Calculated properties

ZnSnAsSb (space group R3m), (11-20) surface, 8.5 Å film; r2SCAN meta-GGA; calculated VBM–CBM gap 0.5 eV
Ti3S5Se, neutral Ti vacancy (V_Ti) (next to 5 S and 1 Se) in a sheet, 27-atom host supercell, chemical potentials taken from the elemental phases; DFT (PBEsol); defect formation enthalpy ΔH_f 5.8 eV